{"compound": "Zr hopping along the Ir/TiN coincidence interface (Ir(111) ∥ TiN(111), Ti-terminated)", "system": "16:13 coincidence cell, rotation angle 13.9°, TiN strained by 0.8% and 0.8%", "method": "RPBE", "remark": "the same calculation in r2SCAN missed its lab check; an idealized interface", "excess energy of Zr on a substitutional site over the most favorable Zr configuration there [eV]": 0.00}
{"compound": "Zr diffusion along the coincidence interface of Ir(111) with O-terminated α-quartz SiO2(0001)", "system": "matched at 13:4 surface cells, rotated by 13.9°, SiO2 strained by -0.4% and -0.4%", "method": "RPBE", "remark": "the same calculation in r2SCAN missed its lab check; an idealized interface", "excess energy of Zr on a substitutional site over the most favorable Zr configuration there [eV]": 0.08, "energy of the Zr–vacancy complex on Ir sites above the most stable Zr configuration there [eV]": 0.00}
{"compound": "Zr lattice diffusion in bcc Mo", "method": "RPBE", "remark": "the same calculation in r2SCAN missed its lab check", "excess energy of Zr on a substitutional site over the most favorable Zr configuration there [eV]": 0.00, "energy of the Zr–vacancy complex on Mo sites above the most stable Zr configuration there [eV]": 2.59}